Calculated properties

With PBE, we obtain for TaAsP [P2/c] (2 + 2 superlattice) an average distance between As and its 6 nearest neighbours of 2.710 angstrom and an average distance between P and its 6 nearest neighbours of 2.663 angstrom.